DFT results

crystal  symmetry  system  method  wavenumber of the lowest-lying optical phonon at the Brillouin zone centre (negative if imaginary) [cm⁻¹]
Ge5Si  Imm2  -  DFT-PBEsol  74.88
GaAlNSb  P6̄m2  -  PET-OMAD-S (machine-learned potential)  -382.9
Co2PdSi6  I4/mmm  -  SevenNet-0 (machine-learned potential)  55.99
Ge₃SSeTe  P3m1  -  PET-OMat-S (machine-learned potential)  49.50
MoFeP₂  P3̄m1  -  MACE-MPA-0 (machine-learned potential)  162.9
GaAl₂B₃P₆  P3m1  -  DFT-PBEsol  58.90
MoS₂  -  ultrathin sheet, uniaxial ΔL/L0 = +0.5% along the in-plane direction orthogonal to a shortest lattice vector  SevenNet-l3i5 (machine-learned potential)  244.9
VCoSi  F4̄3m  [001] axis strained by +3%, remaining dimensions unchanged  DFT-PBE  265.7
AgCuNiSn  F4̄3m  -  MACE-MPA-0 (machine-learned potential)  95.87
2H graphite (C)  -  -  DFT (LDA)  45.06
SiGe  Pmma  pressurized to 6 GPa  GFN1-xTB (tight binding)  23.04
TiS₂  -  ultrathin sheet  DFT-PBEsol  176.7